Calculated properties

InGa2AlP4 in P-42m, -0.5% biaxial strain in the (001) plane / TASK / calculated direct band gap 2.308 eV
2H-WSe2 in P63/mmc / DFT-HSE06 / calculated direct band gap 1.929 eV; vs measured: smallest direct gap = 1.73 eV (2H)
zinc silicate phase II / DFT-HSE06 / calculated direct band gap 4.761 eV; vs measured: Zn2SiO4 (willemite, R-3): band gap = 5.4 eV
AgCdAsS$_{4}$ in I-4, lattice fixed to that of AgZnAsS$_{4}$ / mBJ / calculated direct band gap 2.371 eV